Simulation summary

crystal	symmetry	functional	result
tetragonal La6Co13Pb	I4/mcm	r2SCAN meta-GGA	spontaneous magnetization 0.63 T; spin polarization ratio at the Fermi level -30 %
monoclinic LiTl2NpCl6	P2_1/c	r²SCAN+U	spontaneous magnetization 0.17 T
rhombohedral Sn4(PO4)3	R3c	r2SCAN meta-GGA	spontaneous magnetization 0.036 T; spin polarization ratio at the Fermi level -100 %
Fe5CoIr6	C2/m	r2SCAN meta-GGA	spontaneous magnetization 0.032 T; spin polarization ratio at the Fermi level 13 %